formula; space group; case; theory; remark; result
(001)-oriented monoclinic HfO2 on amorphous SiO2; -; "O atom (bonded to 3 Hf at 1.97 to 2.26 Å; 5.0 Å from the defect's centre; 2.0 Å into the monoclinic HfO2 from the interface) at a regular Si atom (as a self-trapping site) (charge -2; 1.4 Å into the amorphous SiO2 from the interface) in a stack"; HSE06 ΔSCF; "atoms' shifts narrowly missed their lab check; one small model of the interface; atoms move off their sites"; O 1s XPS chemical shift from the mean line inside the monoclinic HfO2 layer of the defect-free stack -1.28 eV
a-Al2O3/a-InGaZn4O7 stack; -; "O atom (bonded to 3 Al at 1.80 to 1.83 Å; 4.6 Å from the defect's centre; 0.2 Å into the amorphous Al2O3 from the interface) at an O vacancy (charge 0; 2.2 Å into the amorphous InGaZn4O7 from the interface) in a stack"; PBEsol ΔSCF on HSE06 geometries; "atoms' shifts narrowly missed their lab check; one small model of the interface"; "O 1s core-level shift relative to the same atom in the defect-free structure -0.03 eV; initial-state term of ΔEB(O 1s) relative to the same atom in the defect-free model -0.04 eV; contribution of final-state screening to the oxygen 1s XPS shift compared with the same atom without the defect 0.01 eV"
amorphous In-Ga mixed oxide with a molar In-to-Ga ratio of 1:5; -; "O atom (neighbours Ga at 1.87 Å (which has 4 O), Ga at 1.88 Å (5 O), Ga at 1.90 Å (3 O); 2.64 Å from the defect) at interstitial H (charge -1; as H on metal; nearest metals Ga at 1.5 Å, Ga at 3.0 Å, Ga at 3.0 Å, Ga at 3.2 Å and Ga at 3.3 Å)"; LAK ΔSCF on r2SCAN geometries; "not checked against measurements; a learned potential made the glass; usually not the lowest form at this charge; without the cell's charged background, about 0.2 eV higher per unit of positive charge"; O 1s core-level binding energy shift relative to the O average in the defect-free film 0.08 eV
clean Rh(111); -; O atom (bonded to C and Ti) of intact adsorbed Ti(OMe)4, surface coverage 1.01 nm⁻²; PBEsol ΔSCF on r2SCAN+rVV10 geometries; not checked against measurements; core-level O 1s binding-energy shift (relative to O bonded to C and Ti in gaseous Ti(OMe)4, after adding the adsorbate-free surface's work function) -0.88 eV
a-In–Ga–Zn–O with cation ratio In:Ga:Zn = 10:1:1; -; O atom (neighbours Ga at 1.87 Å (which has 4 O), Ga at 1.88 Å (4 O), In at 2.07 Å (4 O)), quenched structure 6, no defects; r2SCAN ΔSCF; "not checked against measurements; a learned potential made the glass"; O 1s core-level binding energy shift relative to the O average in the defect-free film 1.23 eV
a-Al2O3/a-InGa3Zn2O8 stack; -; "O atom (bonded to 3 Al at 1.78 to 1.83 Å; 4.1 Å from the defect's centre; 2.2 Å into the amorphous Al2O3 from the interface) at Sn on Ga's site with added H (charge 0; 1.1 Å into the amorphous InGa3Zn2O8 from the interface) in a stack"; r2SCAN ΔSCF on HSE06 geometries; "atoms' shifts narrowly missed their lab check; one small model of the interface"; EB − ⟨EB⟩ for O 1s (average taken inside the amorphous Al2O3 without the defect) 0.19 eV
hydroxylated (0001) surface of hexagonal La2O3 with 10.0 OH groups per nm²; -; "surface O atom (bonded to H and 2 La; accepting an H bond from O; level with the adsorbate-free surface's top heavy atom) beside the adsorbed product of the step O-H* + O-AlEt2* → (O)2AlEt* + C2H6 (earlier: AlEt3 monomer binds at O-H and loses Et as C2H6), surface coverage 0.83 nm⁻²"; r2SCAN ΔSCF on r2SCAN+rVV10 geometries; "its lab check passed, but had no case like this; one of several forms of this termination; the surface is metastable, as it has a lower form; the substrate's O line converged slowly; the product may have lower forms; a little less sure, as it converged slowly"; "ΔBE(O 1s) vs. the substrate peak 2.18 eV; ΔBE_final(O 1s) vs. substrate peak 1.48 eV"
amorphous Al2O3 on β-Ga2O3(-201); -; "O atom (bonded to 3 Ga at 1.88 to 1.97 Å; 4.8 Å from the defect's centre; 1.4 Å into the β-Ga2O3 from the interface) at an O vacancy (charge 0; 6.0 Å into the β-Ga2O3 from the interface) in a stack"; HSE06 ΔSCF; "atoms' shifts narrowly missed their lab check; one small model of the interface; the glass has partly ordered"; O 1s core-level shift relative to the same atom in the defect-free structure -0.05 eV
clean Pt(111); -; "O atom (in CO; bonded to C) of the adsorbed product of the step CCTBA → CO* + C11H10Co2O5* (CCTBA dissociates at its Co-C bond), surface coverage 0.94 nm⁻²"; RPBE ΔSCF on r2SCAN+rVV10 geometries; "not checked against measurements; the program warned about the relaxation's electronic state; the product may have lower forms"; ΔEB(O 1s) + Φ(adsorbate-free surface), relative to gaseous Co2(CO)6(HC≡CtBu), O bonded to C -3.40 eV
1L WS2 covered by amorphous HfO2; -; "O atom (bonded to 2 Hf at 1.94 to 1.99 Å with an angle of 107°; 2.5 Å from the defect's centre; 1.1 Å into the amorphous HfO2 from the interface) at an O vacancy (charge 0; 3.2 Å into the amorphous HfO2 from the interface) in a stack"; PBEsol ΔSCF on HSE06+D3(BJ) geometries; "atoms' shifts narrowly missed their lab check; one small model of the interface"; "EB − ⟨EB⟩ for O 1s (average taken inside the amorphous HfO2 without the defect) -0.94 eV; initial-state term of the O 1s XPS chemical shift, measured from the mean peak position within the amorphous HfO2 layer of the model without the defect -0.54 eV; core-hole screening part of the oxygen 1s XPS peak shift from the mean position inside the defect-free amorphous HfO2 layer -0.40 eV"
a-In–Ga–Zn–O with cation ratio In:Ga:Zn = 1:3:6; -; O atom (of those within 4 Å) whose 1s level changes most at an O vacancy holding one H (charge +1); r2SCAN ΔSCF; "not checked against measurements; a learned potential made the glass; without the cell's charged background, about 0.2 eV higher per unit of positive charge; some sites include a lasting rearrangement of the glass"; "average O 1s binding energy shift of 24 sites with respect to the O average in the defect-free film 0.23 eV; minimum ΔEB(O 1s) over 24 sites, referenced to the mean for O in the defect-free film -0.54 eV; O 1s BE shift vs. the defect-free film's O mean (highest of 24 sites) 0.93 eV; O 1s core-level binding energy shift relative to the O average in the defect-free film, averaged over the 4 sites bonded to 2 Ga and 1 Zn 0.41 eV; O 1s core-level binding energy shift relative to the O average in the defect-free film, averaged over the 5 sites bonded to 1 Ga and 2 Zn 0.01 eV; O 1s core-level binding energy shift relative to the O average in the defect-free film, averaged over the 8 sites bonded to 1 Ga and 3 Zn 0.34 eV"
SiO2/Si(111); -; "O atom (bonded to 2 Si at 1.62 to 1.67 Å with an angle of 137°; 3.2 Å from the defect's centre; 0.8 Å into the amorphous SiO2 from the interface) at interstitial H (charge -1; 2.4 Å into the amorphous SiO2 from the interface) in a stack"; r2SCAN ΔSCF on HSE06 geometries; "atoms' shifts narrowly missed their lab check; one small model of the interface; a bond of the stack has broken"; O 1s core-level shift relative to the same atom in the defect-free structure -0.33 eV
α-quartz germanium(IV) oxide; -; Si atom occupying a Ge lattice site next to an Y atom occupying a Ge lattice site, charge -1, atom: O with 1 Si at 1.58 Å and 1 Y at 2.10 Å, 1.6 Å from the defect; r2SCAN ΔSCF; such values missed their lab check; "binding-energy shift of the O 1s photoemission peak from its position in the defect-free material -2.18 eV; initial-state O 1s binding-energy shift with respect to the pristine crystal -2.49 eV; final-state contribution to the O 1s core-level shift relative to the perfect crystal 0.31 eV"
clean m-HfO2(001); -; "O atom (in HO2; bonded to H and O, and to Hf of the surface; donating an H bond to O) of reacted H2O2 (split into HO2 (on Hf) and H (on O)), surface coverage 0.95 nm⁻²"; r2SCAN ΔSCF on r2SCAN+rVV10 geometries; "not checked against measurements; the surface is metastable, as it has a lower form; other products may be lower; less sure, as electrons probably drifted into a level that the hole pulls down"; "ΔEB(O 1s) relative to gas-phase H2O2 (O bonded to H and O) -1.71 eV; final-state effect on the O 1s CLS relative to gaseous H2O2 (O bonded to H and O) -2.90 eV"
OH-terminated amorphous InGaZnO4 (6.9 OH nm⁻²); -; "O atom (in C5H8InO3; bonded to C and In; one of 2 alike) of the adsorbed product of the step O-In(acac)2* + H2O → O-In(OH)(acac)* + Hacac (earlier: In(acac)3 binds at O-H and loses acac as Hacac), surface coverage 0.86 nm⁻²"; r2SCAN ΔSCF on r2SCAN+rVV10 geometries; "its lab check passed, but had no case like this; one small patch, and a learned potential made the glass; the surface is metastable, as it has a lower form; the product may have lower forms"; "ΔBE(O 1s) vs. the substrate peak 1.69 eV; initial-state component of the O 1s binding energy shift with respect to the substrate line 0.80 eV; ΔBE_final(O 1s) vs. substrate peak 0.89 eV"
amorphous Ga-Zn mixed oxide with a molar Ga-to-Zn ratio of 5:1; -; "O atom (neighbours Ga at 1.87 Å (which has 5 O), Ga at 1.90 Å (3 O), Ga at 1.91 Å (3 O); 2.25 Å from the defect) at an O vacancy with one H 2.8 Å away (charge -1; as H on metal; the missing O was bonded to 3 Ga; the metals nearest to the vacant site are Ga at 1.5 Å, Ga at 1.6 Å, Ga at 2.3 Å, Ga at 2.9 Å and Ga at 3.1 Å)"; r2SCAN ΔSCF; "not checked against measurements; a learned potential made the glass; metals trap two of the electrons; without the cell's charged background, about 0.2 eV higher per unit of positive charge"; O 1s core-level binding energy shift relative to the O average in the defect-free film -0.67 eV
a-In–Ga–Zn–O with cation ratio In:Ga:Zn = 2:1:3; -; O atom (neighbours Ga at 1.83 Å (which has 4 O), Zn at 1.91 Å (4 O), In at 2.08 Å (5 O)), quenched structure 3, no defects; LAK ΔSCF on r2SCAN geometries; "not checked against measurements; a learned potential made the glass"; O 1s core-level binding energy shift relative to the O average in the defect-free film 0.00 eV
amorphous Ga-Zn oxide (Ga:Zn = 1:2); -; "O atom (of a hydroxyl; neighbours Ga at 1.91 Å (which has 4 O), Zn at 1.96 Å (3 O), Zn at 2.18 Å (5 O); H at 1.008 Å; 1.01 Å from the defect) at an O vacancy holding two H (charge +2; as one H on metal and a hydroxyl; the missing O was bonded to 1 Ga and 3 Zn; nearest metals Zn at 1.7 Å, Zn at 2.0 Å, Zn at 2.9 Å, Ga at 3.0 Å and Zn at 3.1 Å)"; LAK ΔSCF on r2SCAN geometries; "a learned potential made the glass; includes a lasting rearrangement of the glass; without the cell's charged background, about 0.2 eV higher per unit of positive charge"; O 1s core-level binding energy shift relative to the O average in the defect-free film 1.46 eV
amorphous In2O3; -; "O atom (neighbours In at 2.11 Å (which has 5 O), In at 2.18 Å (5 O), In at 2.27 Å (6 O), In at 2.27 Å (6 O); 2.71 Å from the defect) at an O vacancy (charge 0; the missing O was bonded to 4 In; nearest metals In at 2.0 Å, In at 2.1 Å, In at 2.3 Å, In at 2.8 Å and In at 3.4 Å)"; HSE06 ΔSCF on r2SCAN geometries; "not checked against measurements; a learned potential made the glass; the structure isn't a minimum in HSE06; it may ionize in a larger cell"; O 1s core-level binding energy shift relative to the O average in the defect-free film 0.26 eV
orthorhombic Hf0.5Zr0.5O2(100) on amorphous SiO2; -; "O atom (bonded to 1 H at 0.96 Å, 2 Hf at 2.21 to 2.37 Å and 1 Zr at 2.29 Å; bonded to the added H; 4.5 Å into the orthorhombic Hf0.5Zr0.5O2 from the interface) at interstitial H (charge +1; 3.9 Å into the orthorhombic Hf0.5Zr0.5O2 from the interface) in a stack"; HSE06 ΔSCF; "atoms' shifts narrowly missed their lab check; one small model of the interface; the alloy is an ordered stand-in"; O 1s binding-energy shift relative to the defect-free orthorhombic Hf0.5Zr0.5O2 mean line 2.36 eV
a-Al2O3/a-InGaZnO4 stack; -; "O atom (bonded to 2 Al at 1.75 to 1.76 Å and 1 Ga at 1.94 Å; 3.9 Å from the defect's centre; 1.2 Å into the amorphous Al2O3 from the interface) at an O vacancy with 2 N in place of 2 O beside it (charge +2; 0.8 Å into the amorphous InGaZnO4 from the interface) in a stack"; r2SCAN ΔSCF on HSE06 geometries; "atoms' shifts narrowly missed their lab check; one small model of the interface; includes a wider rearrangement of the stack"; O 1s core-level shift relative to the same atom in the defect-free structure 1.12 eV
a-In–Ga–Zn–O with cation ratio In:Ga:Zn = 1:4:1; -; O atom (neighbours Ga at 1.81 Å (which has 4 O), Zn at 1.89 Å (4 O), Zn at 1.98 Å (5 O)), quenched structure 5, no defects; LAK ΔSCF on r2SCAN geometries; "not checked against measurements; a learned potential made the glass"; O 1s core-level binding energy shift relative to the O average in the defect-free film -0.37 eV
a-Al2O3/a-In3GaZn2O8 stack; -; "O atom (bonded to 1 H at 0.97 Å, 1 Al at 2.08 Å, 1 Zn at 2.08 Å and 1 Ga at 2.12 Å; bonded to the added H; 0.6 Å into the amorphous In3GaZn2O8 from the interface) at Ti on In's site with added H (charge +2; 1.9 Å into the amorphous In3GaZn2O8 from the interface) in a stack"; r2SCAN ΔSCF on HSE06 geometries; "atoms' shifts narrowly missed their lab check; one small model of the interface"; EB − ⟨EB⟩ for O 1s (average taken inside the amorphous In3GaZn2O8 without the defect) 2.47 eV
a-In–Ga–Zn–O with cation ratio In:Ga:Zn = 2:3:1; -; "O atom (neighbours Ga at 1.94 Å (which has 5 O), In at 2.07 Å (6 O), In at 2.16 Å (6 O); 3.02 Å from the defect) at interstitial H (charge -1; as H on metal; nearest metals In at 1.8 Å, Ga at 1.9 Å, In at 2.5 Å, Zn at 2.6 Å and In at 3.2 Å)"; r2SCAN ΔSCF; "not checked against measurements; a learned potential made the glass; usually not the lowest form at this charge; without the cell's charged background, about 0.2 eV higher per unit of positive charge"; O 1s core-level binding energy shift relative to the O average in the defect-free film -0.74 eV
amorphous In-Zn mixed oxide with a molar In-to-Zn ratio of 1:2; -; "O atom (of a hydroxyl; neighbours Zn at 1.99 Å (which has 4 O), In at 2.23 Å (6 O), In at 2.35 Å (5 O); H at 0.980 Å; 0.98 Å from the defect) at interstitial H (charge -1; as a hydroxyl; nearest metals Zn at 2.2 Å, Zn at 2.2 Å, Zn at 2.6 Å, In at 2.7 Å and In at 2.9 Å)"; HSE06 ΔSCF on r2SCAN geometries; "a learned potential made the glass; it may ionize in a larger cell; metals trap two of the electrons, and in HSE06 such forms are almost never as stable as charge +1; without the cell's charged background, about 0.2 eV higher per unit of positive charge"; O 1s core-level binding energy shift relative to the O average in the defect-free film 1.51 eV
SiO2 on Si3N4; -; "O atom (bonded to 1 Si at 1.64 Å and 1 As at 1.83 Å with an angle of 110°; bonded to the added As; 0.9 Å into the amorphous Si3N4 from the interface) at a Si dangling bond (backed by two N and one O) with As in place of the Si (charge -1; spin moment 1 μB; 0.1 Å into the amorphous Si3N4 from the interface) in a stack"; PBEsol ΔSCF on HSE06 geometries; "atoms' shifts narrowly missed their lab check; one small model of the interface; the mean of any spin-split line; includes this model's interface dipole"; EB − ⟨EB⟩ for O 1s (average taken inside the amorphous SiO2 without the defect) -2.10 eV
clean a-Al2O3 slab; -; O atom (bonded to H and C, and to Al of the surface) of intact adsorbed acetylacetone (enol), surface coverage 0.90 nm⁻²; r2SCAN ΔSCF on r2SCAN+rVV10 geometries; "not checked against measurements; one small patch, and a learned potential made the glass; at best metastable, as a reacted form is lower"; "O 1s CLS relative to the O bonded to H and C in gas-phase acetylacetone (Hacac) 0.59 eV; initial-state part of the O 1s shift (relative to O bonded to H and C in gaseous Hacac) 1.40 eV; final-state (screening) part of the O 1s shift (relative to O bonded to H and C in gaseous Hacac) -0.81 eV"
amorphous In-Ga mixed oxide with a molar In-to-Ga ratio of 1:2; -; O atom (neighbours Ga at 1.87 Å (which has 4 O), Ga at 1.88 Å (4 O), Ga at 1.97 Å (4 O)), quenched structure 8, no defects; HSE06 ΔSCF on r2SCAN geometries; "not checked against measurements; a learned potential made the glass"; O 1s core-level binding energy shift relative to the O average in the defect-free film 1.03 eV
bixbyite scandium sesquioxide; -; F atom occupying an O lattice site next to a Zr atom occupying a Sc lattice site, charge -2, on the Sc site with 6 O at 2.08 to 2.16 Å, atom: O with 3 Sc at 2.05 to 2.21 Å and 1 Zr at 2.06 Å, 2.1 Å from the defect; r2SCAN ΔSCF; such values missed their lab check; "binding-energy shift of the O 1s photoemission peak from its position in the defect-free material -0.31 eV; initial-state O 1s binding-energy shift with respect to the pristine crystal -0.22 eV; final-state contribution to the O 1s core-level shift relative to the perfect crystal -0.09 eV"
clean Al(111); -; "O atom (in O3Ru; bonded to Ru, and to 2 Al of the surface; one of 2 alike) of reacted RuO4 (split into O3Ru (on Al) and O (on Al)), surface coverage 0.91 nm⁻²"; r2SCAN ΔSCF on r2SCAN+rVV10 geometries; "not checked against measurements; other products may be lower"; "ΔBE(O 1s) vs. O bonded to Ru in RuO4(g) (adsorbate-free surface work function Φ added) -4.51 eV; O 1s BE shift, initial-state part (adsorbate-free surface WF added, reference: O bonded to Ru in gas-phase RuO4) -2.11 eV; electronic relaxation part of the work-function-corrected oxygen 1s XPS shift vs. O attached to Ru in RuO4 vapour (Φ of the adsorbate-free surface added) -2.40 eV"
ordered Hf0.5Zr0.5O2; Pc; Sr atom occupying a Hf lattice site next to a H interstitial defect, polar orthorhombic phase, Hf and Zr in alternate (001) planes, charge -1, atom: O with 1 H at 0.97 Å, 1 Hf at 2.10 Å, 1 Zr at 2.26 Å and 1 Sr at 2.43 Å, 1.0 Å from the defect; PBEsol ΔSCF on r2SCAN geometries; such values missed their lab check; "O 1s XPS chemical shift vs. the equivalent site in the defect-free crystal 1.77 eV; O 1s core-level shift with respect to the site-averaged pristine bulk value 1.54 eV"
SiO2 on 4H-SiC(0001) and (000-1) (model 4); -; "O atom (bonded to 1 H at 0.97 Å and 2 Si at 1.76 to 1.87 Å; bonded to the added H; 1.0 Å into the amorphous SiO2 from the interface at the Si face (0001) of 4H-SiC) at a regular C-C bond with added 2 H (charge +2; 0.1 Å into the 4H-SiC from the interface at the Si face (0001) of 4H-SiC) in a stack"; r2SCAN ΔSCF on HSE06 geometries; "atoms' shifts narrowly missed their lab check; one small model of the interface; a bond of the stack has broken; the named bond stays whole, and another breaks"; EB − ⟨EB⟩ for O 1s (average taken inside the amorphous SiO2 without the defect) 3.32 eV